Calculated properties

Compound & Space group & Functional & Remark & NbGa3–NbAl3 mixing energy (I4/mmm endmembers as reference) [meV per atom] \\
\hline
NbAl2Ga & I-4m2 & WC & doubtful: it includes the strain energy of another functional's geometry & -6.010 \\